Computed values

When fluorite-type CoSi2 (Fm-3m) (-0.8% biaxial strain in the (001) plane) is calculated with MACE-MPA-0 (machine-learned potential) (remark: without LO-TO splitting), the highest zone-center phonon frequency is 323 cm⁻¹.

When ZrGeSi2O8 (C2) is calculated with PW91 (remark: doubtful), the hole mass (harmonic mean over directions) is 3.040 m_e.

When ZrPtSi (P4222) (-0.5% uniaxial strain along [100]) is calculated with PET-OMAD-S (machine-learned potential), the energy relative to the unstrained cell is 0.109 meV/atom and the uniaxial stress, positive in tension is -0.306 GPa.

When HfZrO4 (P-4m2) (+1% biaxial strain in the (001) plane) is calculated with SevenNet-0 (machine-learned potential), the volume is 11.7 Å³ per atom.